BrSeV (C2/m) | r²SCAN+rVV10 | magnetisation 0.33 T
Y2InO4Br (Cmcm) | HSE | computed band gap 4.7 eV
HfTiIn2 (P4/mmm) | r²SCAN | mean Bader basin volume (Hf) 18.5 Å³ | mean Bader basin volume (Ti) 14.1 Å³ | mean Bader basin volume (In) 24.3 Å³
Ni3Au2Sn2 intermetallic (R-3m) | HSE | computed band gap 0.0 eV